DFT results

crystal & symmetry & functional & result \\
\hline
VRh3Ga2 & P4/mmm & r²SCAN & per-atom electron population of the occupied V(3d) states 3.7; centre of gravity of the occupied V 3d states with respect to the Fermi energy -2.13 eV; per-atom electron population of the occupied Rh(4d) states 8.4; centre of gravity of the occupied Rh 4d states with respect to the Fermi energy -3.09 eV; per-atom electron population of the occupied Ga(4s) states 1.0; centre of gravity of the occupied Ga 4s states with respect to the Fermi energy -8.04 eV \\
LaCoGe2 & Cmcm & r²SCAN & per-atom electron population of the occupied Ge(4s) states 1.4; centre of gravity of the occupied Ge 4s states with respect to the Fermi energy -8.68 eV; per-atom electron population of the occupied Ge(4p) states 2.8; centre of gravity of the occupied Ge 4p states with respect to the Fermi energy -2.97 eV \\
In$_2$Ru$_2$La$_3$ & Pnma & r²SCAN & per-atom electron population of the occupied La(5d) states 2.2; centre of gravity of the occupied La 5d states with respect to the Fermi energy -1.97 eV; per-atom electron population of the occupied La(4f) states 0.2; centre of gravity of the occupied La 4f states with respect to the Fermi energy -1.49 eV; per-atom electron population of the occupied Ru(4d) states 7.4; centre of gravity of the occupied Ru 4d states with respect to the Fermi energy -1.84 eV \\
Hf2AuC & P63/mmc & r²SCAN & per-atom electron population of the occupied Hf(5d) states 2.9; centre of gravity of the occupied Hf 5d states with respect to the Fermi energy -2.96 eV; per-atom electron population of the occupied Au(5d) states 9.5; centre of gravity of the occupied Au 5d states with respect to the Fermi energy -4.87 eV; per-atom electron population of the occupied C(2p) states 3.4; centre of gravity of the occupied C 2p states with respect to the Fermi energy -3.47 eV \\